Calculated properties

We ran DD-PBE0 on HSE06 geometries on the W_Hf defect in ferroelectric orthorhombic hafnium(IV) oxide (charge -1, spin 3/2, about C1 symmetry, nucleus: W with 6 O at 2.07 to 2.23 Å, part of the defect and with the most spin) (remark: transition-metal guests' couplings missed their lab check; much of the isotropic part may be the PAW potential's error; the PAW potential made test molecules' isotropic parts too large; the electron may be partly the host's own; the orbital term is left out, and may be large; the isotropic part lacks core polarization) and found that its ¹⁸³W isotropic hyperfine coupling constant is -166 MHz.